Calculated properties

Sc2Ba2P2O in I4/mmm / HSE06 / N(E) within ~0.2 eV of EF 0.391 states/eV per atom
Ga12Zr in Fm-3m / LDA / average volume per atom 21.5 Å^3/atom